{"compound": "(100) tetragonal LaPtAuSi2 surface", "space_group": "P4/nmm", "system": "d_slab = 10.8 Å", "method": "AM05", "calculated electronic band gap [eV]": 0.00}